Calculated properties

a V_O–2H complex near the interface of SiO2 on the polar Al0.25Ga0.75N faces (a-SiO2, 1.0 Å from interface 1 on metal-polar Al0.25Ga0.75N(0001)) was studied in HSE06 (remark: one site in one model; shallow levels aren't counted; the passivant doesn't stay bonded at the defect; includes a wider rearrangement of the stack), where its stable charge state at the VBM of Al0.25Ga0.75N equals 4 e and its stable charge state for the Fermi level at the Al0.25Ga0.75N conduction band minimum equals 0.00 e.
Within HSE06, an interfacial N dangling bond backed by three Ga, with F added, in Si3N4 on the polar faces of Al0.25Ga0.75N (1.0 Å from the Si3N4/N-face Al0.25Ga0.75N(000-1) interface (interface 2), on the Al0.25Ga0.75N side) (remark: one site in one model; shallow levels aren't counted; a lower structure may be missing; the passivant doesn't stay bonded at the defect; the defect moves or rebonds away from this site; a nearby site is lower; a lower state of another sort isn't counted; its depth differs with its charge) is found to have a stable charge state at the VBM of Al0.25Ga0.75N of 0.00 e and a stable charge state for the Fermi level at the Al0.25Ga0.75N conduction band minimum of -2 e.
an N vacancy with added Cl near the Al2O3/Al0.25Ga0.75N(0001) interface (1.5 Å from the Al2O3/Ga-face Al0.25Ga0.75N(0001) interface (interface 1), on the Al0.25Ga0.75N side) was studied in r2SCAN (remark: one site in one model; shallow levels aren't counted), where its stable charge state at the VBM of Al0.25Ga0.75N equals 2 e and its stable charge state for the Fermi level at the Al0.25Ga0.75N conduction band minimum equals 0.00 e.